Relaxed structures from a DFT study of an O vacancy near the interface of SiO2 on Si0.75Ge0.25(001) strained to Si

They can include metastable forms and reference structures, such as a clean host or a free molecule. Learned potentials proposed many of the starting structures, and made any amorphous part.

A reaction's end (Ge20H7O68Si113, charge +1), relaxed in r2SCAN:
208
Lattice="10.8886 0 0 0 10.8886 0 0.5327 0.1803 30.2467" pbc="T T T"
O 2.795 8.182 0.097
O 8.292 2.696 0.209
Si 4.404 4.094 0.614
Si 1.632 7.096 0.558
Si 3.929 9.294 0.585
Si 1.281 1.264 0.685
Si 7.232 1.532 0.728
Si 9.399 3.778 0.799
Si 7.442 7.361 0.765
Si 9.127 9.085 0.755
Si 2.803 5.406 1.806
Si 2.831 0.024 1.937
Si 5.564 8.194 1.927
Si 5.675 2.744 2.032
Si 8.307 5.508 1.972
Si 0.09 8.188 1.957
Si 0.039 2.616 2.124
Si 8.279 10.841 2.084
Si 4.19 6.764 3.24
Si 4.207 1.386 3.31
Si 1.494 4.065 3.291
Si 1.472 9.545 3.324
Si 6.986 4.129 3.389
Si 9.697 6.792 3.371
Si 6.839 9.542 3.398
Si 9.611 1.284 3.487
Si 2.867 8.164 4.644
Si 2.868 2.752 4.691
Ge 5.523 5.436 4.731
Si 8.292 8.179 4.701
Si 8.311 2.747 4.772
Ge 0.143 5.401 4.753
Ge 0.123 10.823 4.815
Ge 5.504 10.904 4.785
Ge 1.517 1.389 6.142
Si 4.184 4.069 6.148
Ge 1.537 6.827 6.127
Ge 6.941 6.829 6.137
Si 4.152 9.49 6.138
Ge 6.932 1.402 6.172
Si 9.662 4.051 6.175
Si 9.611 9.476 6.176
Si 5.55 2.754 7.547
Si 2.872 5.441 7.541
Si 8.305 5.425 7.52
Si 5.546 8.186 7.528
Si 11.005 8.153 7.527
Si 2.844 10.869 7.53
Si 8.297 10.88 7.545
Si 11.018 2.719 7.557
Si 4.188 1.376 8.873
Si 9.643 1.364 8.922
Si 1.518 4.064 8.898
Si 6.952 4.079 8.905
Si 4.21 6.823 8.916
Si 9.655 6.789 8.882
Si 1.48 9.511 8.893
Si 6.921 9.529 8.897
Si 8.303 8.16 10.229
Si 2.889 2.736 10.28
Si 8.307 2.744 10.302
Ge 5.58 5.435 10.305
Ge 11.011 5.403 10.277
Si 2.858 8.199 10.284
Ge 5.531 10.908 10.276
Ge 11.001 10.857 10.309
Ge 1.543 1.37 11.696
Ge 6.899 1.411 11.716
Si 4.227 4.061 11.712
Si 9.666 4.064 11.717
Ge 1.524 6.789 11.687
Ge 6.986 6.833 11.713
Si 9.602 9.468 11.663
Si 4.175 9.566 11.697
Si 10.951 8.102 13.027
Si 5.57 8.243 13.02
Si 8.23 10.821 13.009
Si 11.052 2.722 13.067
Si 2.926 5.433 13.089
Si 8.349 5.434 13.115
Si 5.547 2.775 13.186
Si 2.872 10.905 13.156
Si 9.616 1.289 14.267
Si 1.435 9.43 14.338
Si 1.573 4.06 14.435
Si 4.285 6.891 14.397
Si 6.993 4.135 14.522
Si 9.664 6.801 14.524
Si 6.886 9.533 14.469
Si 4.199 1.413 14.598
Si 10.914 10.76 15.603
Si 8.387 2.651 15.723
Si 2.82 8.158 15.732
Ge 11.107 5.412 15.849
Si 8.299 8.231 15.836
Ge 5.796 5.746 15.871
Si 3.048 2.981 15.976
Ge 5.587 10.914 15.969
O 1.095 0.906 16.299
Si 10.087 3.618 17.011
Si 4.234 4.615 17.115
Si 9.441 9.778 17.127
Si 7.318 1.181 17.198
Si 1.833 6.575 17.156
Si 3.968 9.583 17.162
Si 0.831 2.007 17.458
O 2.336 2.63 17.478
Ge 6.978 7.187 17.546
O 3.054 5.616 17.694
O 8.392 10.923 17.698
H 3.037 10.5 17.88
O 5.064 4.013 18.389
H 9.646 3.989 18.369
O 6.858 2.054 18.512
O 1.132 7.225 18.482
O 10.018 8.989 18.455
Si 5.387 8.553 18.676
O 0.355 1.175 18.772
Si 6.364 3.455 19.154
Si 10.672 7.711 19.212
O 7.587 4.526 19.264
O 9.628 6.46 19.307
Si 8.046 6.08 19.476
O 5.957 9.888 19.483
O 4.933 7.528 19.908
Si 10.959 1.287 20.35
O 9.37 1.254 20.726
O 5.876 3.19 20.665
O 11.096 8.211 20.7
O 0.705 2.686 20.819
O 4.663 0.856 21.009
Si 5.667 10.485 20.958
O 7.805 6.373 21.109
O 0.729 10.861 21.058
O 3.278 3.021 21.302
Si 4.739 2.4 21.48
O 1.645 5.057 21.543
Si 4.679 7.75 21.493
Si 10.949 9.508 21.648
O 7.061 10.998 21.567
Si 1.78 3.434 21.75
Si 8.617 0.336 21.831
O 3.15 7.334 21.811
O 4.992 9.3 21.849
O 9.358 9.782 21.88
Si 2.374 6.113 22.524
O 5.652 6.851 22.456
Si 7.132 6.214 22.573
O 5.262 2.558 23.018
O 7.088 4.652 23.089
O 0.739 9.191 23.082
O 8.737 1.048 23.277
O 1.405 2.967 23.251
O 3.481 5.231 23.32
O 1.345 6.688 23.628
Si 6.203 3.519 23.898
H 1.886 3.322 24.006
Si 0.553 7.992 24.138
O 9.872 7.565 24.18
Si 8.365 7.205 24.535
Si 8.08 1.207 24.73
O 7.23 2.602 24.756
O 5.301 4.362 24.939
Si 3.874 5.114 24.872
H 8.442 4.89 24.976
O 7.158 10.786 25.076
O 2.689 4.211 25.52
O 8.62 5.662 25.547
O 3.988 6.581 25.517
O 7.804 8.274 25.623
O 1.02 8.441 25.605
O 9.304 1.378 25.772
H 2.574 10.435 25.81
O 5.345 8.844 25.937
Si 6.811 9.535 26.063
O 0.712 2.701 26.411
Si 4.441 7.67 26.628
Si 1.949 9.357 26.584
Si 2.016 3.561 26.842
Si 10.126 2.2 26.888
O 9.258 3.58 27.145
Si 8.932 5.149 27.218
O 3.112 8.387 27.205
O 3.122 2.614 27.529
O 5.301 4.134 27.624
O 6.935 10.142 27.567
O 10.179 6.028 27.73
O 5.293 6.837 27.741
O 1.016 9.995 27.734
O 1.622 4.781 27.818
O 5.375 1.419 27.927
O 7.547 5.472 27.924
O 10.302 1.21 28.147
Si 4.574 2.796 28.223
Si 5.96 5.463 28.298
Si 6.164 0.193 28.669
Si 0.539 5.56 28.726
Si 10.98 10.765 28.815
O 9.88 9.734 29.41
O 1.308 6.767 29.463
O 5.116 10.144 29.47
O 7.231 0.899 29.647
H 7.71 7.307 29.57
O 10.753 4.514 29.736
O 4.421 3.106 29.802
H 2.327 2.371 29.917
O 5.776 5.349 29.9
O 0.951 0.318 30.097

A reaction's end (Ge20H7O68Si113, charge +1), relaxed in HSE06:
208
Lattice="10.8886 0 0 0 10.8886 0 0.5327 0.1803 30.2467" pbc="T T T"
O 2.818 8.187 0.159
O 8.32 2.71 0.267
Si 1.659 7.098 0.61
Si 3.937 9.306 0.646
Si 1.289 1.265 0.726
Si 4.404 4.123 0.652
Si 7.248 1.563 0.778
Si 7.462 7.373 0.793
Si 9.148 9.101 0.773
Si 9.436 3.776 0.856
Si 2.819 5.421 1.862
Si 2.827 0.024 1.985
Si 8.325 5.518 1.994
Si 0.1 8.197 1.981
Si 5.584 8.199 1.958
Si 5.679 2.765 2.061
Si 8.291 10.849 2.107
Si 0.055 2.606 2.179
Si 4.214 1.398 3.332
Si 1.508 4.067 3.324
Si 4.208 6.776 3.273
Si 6.998 4.144 3.408
Si 9.706 6.803 3.39
Si 1.474 9.544 3.357
Si 6.855 9.548 3.417
Si 9.617 1.279 3.522
Si 2.88 2.758 4.714
Si 2.876 8.169 4.665
Si 8.302 8.186 4.714
Si 8.316 2.754 4.784
Ge 0.148 5.406 4.768
Ge 5.536 5.444 4.752
Ge 0.127 10.819 4.845
Ge 5.511 10.91 4.795
Ge 1.543 6.83 6.138
Ge 6.95 6.838 6.149
Si 4.159 9.498 6.146
Ge 1.524 1.394 6.154
Ge 6.936 1.407 6.18
Si 4.194 4.074 6.161
Si 9.667 4.056 6.182
Si 9.613 9.475 6.194
Si 2.877 5.443 7.545
Si 8.31 5.428 7.521
Si 5.549 8.193 7.529
Si 11.009 8.153 7.531
Si 2.85 10.871 7.533
Si 8.299 10.883 7.548
Si 11.019 2.724 7.559
Si 5.553 2.757 7.55
Si 4.19 1.381 8.869
Si 9.643 1.369 8.915
Si 1.52 4.066 8.892
Si 6.957 4.082 8.897
Si 4.211 6.83 8.909
Si 9.657 6.791 8.878
Si 1.483 9.512 8.885
Si 6.923 9.533 8.893
Si 8.303 8.162 10.215
Si 2.889 2.737 10.266
Si 8.306 2.746 10.287
Ge 5.58 5.437 10.287
Ge 11.011 5.404 10.265
Si 2.857 8.2 10.27
Ge 5.532 10.91 10.265
Ge 11.001 10.859 10.292
Si 9.602 9.471 11.641
Ge 1.54 1.37 11.676
Ge 6.899 1.415 11.7
Si 4.226 4.064 11.688
Si 9.662 4.063 11.695
Ge 1.522 6.791 11.669
Ge 6.984 6.832 11.691
Si 4.169 9.569 11.675
Si 11.043 2.721 13.038
Si 10.947 8.107 13.001
Si 5.561 8.24 12.985
Si 8.234 10.822 12.981
Si 2.921 5.429 13.059
Si 8.344 5.43 13.085
Si 2.867 10.903 13.13
Si 5.539 2.778 13.157
Si 9.616 1.291 14.242
Si 1.429 9.433 14.312
Si 1.562 4.056 14.394
Si 4.272 6.892 14.357
Si 6.878 9.532 14.418
Si 6.986 4.13 14.485
Si 9.655 6.801 14.482
Si 4.187 1.416 14.559
Si 10.905 10.757 15.575
Si 8.378 2.649 15.686
Si 2.815 8.157 15.695
Ge 11.101 5.414 15.796
Ge 5.774 5.735 15.816
Si 8.281 8.227 15.778
Si 3.023 2.972 15.932
Ge 5.583 10.914 15.909
O 1.079 0.873 16.314
Si 10.084 3.619 16.952
Si 7.307 1.166 17.145
Si 4.209 4.603 17.06
Si 1.826 6.57 17.107
Si 3.968 9.596 17.106
Si 9.42 9.764 17.072
Si 0.815 2.013 17.43
O 2.32 2.628 17.434
Ge 6.943 7.185 17.464
O 3.04 5.609 17.643
O 8.376 10.908 17.641
H 3.046 10.509 17.834
O 5.037 3.987 18.326
H 9.657 3.996 18.313
O 1.119 7.217 18.428
O 10 8.967 18.39
O 6.819 2.018 18.459
Si 5.368 8.559 18.62
O 11.207 1.243 18.769
Si 6.332 3.422 19.086
Si 10.656 7.698 19.148
O 7.565 4.487 19.151
O 9.613 6.442 19.223
Si 8.039 6.036 19.317
O 5.958 9.859 19.46
O 4.85 7.536 19.825
Si 10.935 1.283 20.348
O 5.854 3.19 20.607
O 11.067 8.187 20.639
O 9.351 1.227 20.738
O 0.682 2.654 20.882
Si 5.664 10.46 20.931
O 4.681 0.845 20.969
O 7.762 6.311 20.963
O 0.716 10.829 20.983
O 3.27 3.005 21.254
Si 4.731 2.389 21.44
Si 4.597 7.751 21.403
O 1.62 5.008 21.624
Si 10.948 9.483 21.59
O 7.058 10.929 21.566
Si 8.612 0.29 21.836
Si 1.788 3.385 21.785
O 3.099 7.296 21.763
O 4.94 9.279 21.794
O 9.366 9.746 21.854
Si 6.972 6.033 22.303
O 5.6 6.818 22.322
Si 2.361 6.095 22.554
O 5.237 2.548 22.976
O 7.007 4.588 22.955
O 0.784 9.186 23.001
O 8.739 0.977 23.286
O 1.504 2.869 23.284
O 3.498 5.265 23.35
H 7.745 6.873 23.643
O 1.357 6.714 23.652
Si 6.186 3.48 23.878
H 1.938 3.268 24.041
Si 0.639 8.066 24.14
O 9.95 7.699 24.296
Si 8.098 1.207 24.736
O 7.211 2.564 24.698
O 5.315 4.345 24.916
Si 3.9 5.118 24.899
Si 8.63 7.225 25.007
O 7.175 10.807 25.137
O 2.714 4.223 25.543
O 1.183 8.578 25.548
O 4.053 6.576 25.551
O 8.724 5.812 25.739
O 9.319 1.427 25.761
O 7.922 8.385 25.834
O 5.424 8.825 25.953
H 2.713 10.551 25.962
Si 6.839 9.592 26.155
O 0.739 2.703 26.406
Si 2.056 9.424 26.632
Si 4.509 7.667 26.657
Si 10.146 2.23 26.889
Si 2.018 3.579 26.859
O 9.321 3.602 27.204
Si 8.957 5.174 27.248
O 3.19 8.406 27.225
O 3.115 2.64 27.566
O 6.905 10.203 27.645
O 5.283 4.163 27.658
O 1.612 4.796 27.822
O 5.358 6.845 27.77
O 1.06 9.977 27.771
O 10.175 6.026 27.903
O 5.353 1.458 27.995
O 7.573 5.401 28.021
O 10.331 1.192 28.114
Si 4.557 2.837 28.268
Si 5.994 5.461 28.342
Si 6.142 0.248 28.745
Si 0.568 5.543 28.801
Si 11.007 10.774 28.821
O 9.911 9.748 29.431
O 1.369 6.74 29.52
O 5.108 10.193 29.549
H 7.721 7.313 29.603
O 7.22 0.948 29.706
O 4.398 3.153 29.843
O 10.875 4.474 29.844
O 5.766 5.373 29.941
H 2.369 2.381 29.989
O 0.961 0.35 30.104

A reaction's end (Ge20H7O68Si113, charge +1), relaxed in HSE06:
208
Lattice="10.8886 0 0 0 10.8886 0 0.5327 0.1803 30.2467" pbc="T T T"
O 2.814 8.178 0.128
O 8.304 2.692 0.243
Si 4.454 4.119 0.592
Si 1.658 7.083 0.581
Si 3.94 9.292 0.614
Si 1.299 1.269 0.701
Si 7.242 1.531 0.746
Si 9.412 3.769 0.828
Si 7.466 7.363 0.78
Si 9.149 9.101 0.771
Si 2.844 5.407 1.815
Si 5.584 8.191 1.941
Si 2.829 0.013 1.96
Si 5.686 2.752 2.034
Si 8.32 5.508 1.99
Si 0.106 8.184 1.965
Si 0.046 2.6 2.148
Si 8.287 10.841 2.105
Si 4.213 1.391 3.311
Si 1.517 4.058 3.288
Si 4.209 6.765 3.255
Si 1.479 9.534 3.342
Si 6.996 4.128 3.4
Si 9.708 6.795 3.379
Si 6.852 9.538 3.411
Si 9.617 1.279 3.511
Si 2.879 2.75 4.698
Ge 0.16 5.396 4.749
Ge 5.534 5.433 4.742
Si 2.879 8.16 4.655
Si 8.303 8.177 4.71
Si 8.318 2.748 4.782
Ge 0.129 10.813 4.83
Ge 5.509 10.905 4.787
Ge 1.524 1.387 6.147
Ge 1.545 6.822 6.132
Ge 6.949 6.827 6.145
Si 4.159 9.491 6.142
Ge 6.936 1.4 6.178
Si 4.191 4.066 6.156
Si 9.674 4.051 6.176
Si 9.615 9.47 6.189
Si 2.877 5.436 7.546
Si 8.315 5.42 7.522
Si 11.01 8.147 7.531
Si 5.55 8.185 7.531
Si 2.85 10.865 7.533
Si 8.3 10.877 7.55
Si 0.132 2.717 7.559
Si 5.553 2.751 7.552
Si 4.19 1.374 8.874
Si 9.643 1.364 8.922
Si 1.521 4.06 8.898
Si 6.958 4.076 8.904
Si 4.21 6.823 8.917
Si 9.658 6.786 8.884
Si 1.484 9.506 8.892
Si 6.924 9.526 8.898
Si 8.304 8.156 10.225
Si 2.89 2.733 10.276
Si 8.306 2.74 10.302
Ge 5.582 5.432 10.3
Ge 11.012 5.4 10.277
Si 2.857 8.196 10.284
Ge 5.531 10.904 10.275
Ge 11.001 10.853 10.304
Ge 1.543 1.365 11.69
Ge 6.895 1.408 11.717
Si 4.225 4.058 11.705
Si 9.663 4.062 11.713
Ge 1.521 6.787 11.689
Ge 6.984 6.832 11.709
Si 9.6 9.465 11.658
Si 4.171 9.565 11.695
Si 10.943 8.104 13.025
Si 5.564 8.241 13.015
Si 8.226 10.811 13.004
Si 11.048 2.718 13.056
Si 2.926 5.427 13.083
Si 8.344 5.431 13.107
Si 5.537 2.772 13.181
Si 2.868 10.902 13.153
Si 9.614 1.284 14.252
Si 1.43 9.43 14.336
Si 1.568 4.052 14.42
Si 4.28 6.888 14.389
Si 6.984 4.132 14.507
Si 9.647 6.804 14.515
Si 6.877 9.529 14.464
Si 4.188 1.411 14.595
Si 10.899 10.755 15.593
Si 8.377 2.645 15.695
Si 2.817 8.154 15.723
Ge 11.1 5.411 15.818
Si 8.27 8.218 15.838
Ge 5.788 5.739 15.86
Si 3.029 2.974 15.971
Ge 5.579 10.911 15.963
O 1.065 0.893 16.316
Si 10.065 3.627 16.977
Si 4.221 4.608 17.102
Si 1.824 6.566 17.133
Si 9.416 9.772 17.108
Si 7.312 1.187 17.183
Si 3.963 9.577 17.157
Si 0.801 2.019 17.444
O 2.307 2.629 17.466
Ge 6.951 7.172 17.557
O 3.041 5.611 17.676
O 8.38 10.925 17.678
H 3.027 10.492 17.868
H 9.606 4.011 18.327
O 5.063 4.02 18.372
O 10.002 8.986 18.438
O 6.865 2.074 18.49
O 1.105 7.212 18.453
Si 5.344 8.525 18.691
O 11.198 1.213 18.771
Si 6.348 3.455 19.154
Si 10.654 7.705 19.181
O 7.566 4.529 19.308
O 9.608 6.468 19.322
Si 8.026 6.083 19.502
O 5.926 9.84 19.515
O 4.854 7.504 19.911
Si 10.941 1.266 20.346
O 5.834 3.161 20.646
O 11.103 8.219 20.667
O 9.37 1.103 20.759
O 0.642 2.654 20.876
Si 5.676 10.4 21.007
O 0.787 10.853 21.01
O 4.748 0.817 21.092
O 7.798 6.415 21.127
O 3.242 2.922 21.288
Si 4.732 2.376 21.504
Si 4.625 7.699 21.501
O 1.624 4.985 21.556
Si 11.075 9.504 21.619
O 7.126 10.74 21.62
Si 1.767 3.365 21.776
O 3.093 7.284 21.836
Si 8.636 0.245 21.914
O 4.922 9.247 21.868
O 9.501 9.731 22.083
O 5.62 6.817 22.444
Si 2.317 6.057 22.534
Si 7.108 6.19 22.584
O 5.22 2.597 23.034
O 7.041 4.621 22.999
O 0.919 9.168 23.028
O 8.696 1.024 23.309
O 1.429 2.898 23.28
H 9.481 8.601 23.296
O 3.413 5.217 23.359
O 1.204 6.627 23.589
Si 6.197 3.548 23.895
H 1.907 3.254 24.033
O 9.764 7.895 23.961
Si 0.612 8.015 24.097
Si 8.304 7.112 24.635
Si 8.041 1.236 24.766
O 7.175 2.598 24.75
O 5.312 4.426 24.922
Si 3.863 5.12 24.897
O 7.115 10.823 25.115
O 3.945 6.605 25.506
O 2.71 4.196 25.556
O 8.854 5.907 25.565
O 7.764 8.332 25.564
O 0.96 8.406 25.59
O 9.279 1.419 25.779
H 2.509 10.393 25.75
O 5.311 8.856 25.968
Si 6.775 9.555 26.077
O 0.737 2.673 26.406
Si 4.411 7.669 26.637
Si 1.901 9.346 26.578
Si 10.116 2.264 26.873
Si 2.016 3.547 26.868
O 9.321 3.674 27.09
Si 8.979 5.262 27.088
O 3.063 8.382 27.191
O 3.127 2.61 27.561
O 5.316 4.121 27.606
O 6.916 10.136 27.587
O 5.255 6.814 27.728
O 0.95 10.006 27.689
O 1.602 4.761 27.831
O 7.553 5.505 27.799
O 10.189 6.058 27.827
O 5.377 1.415 27.95
O 10.276 1.251 28.128
Si 4.589 2.801 28.229
Si 5.999 5.456 28.247
Si 6.165 0.196 28.695
Si 0.542 5.546 28.764
Si 10.965 10.816 28.794
O 9.894 9.789 29.44
O 1.353 6.734 29.495
O 5.122 10.153 29.507
H 7.739 7.293 29.589
O 7.232 0.9 29.671
O 4.449 3.129 29.803
O 10.808 4.497 29.801
O 5.839 5.339 29.857
O 1.006 0.374 30.021
H 2.406 2.418 30.012
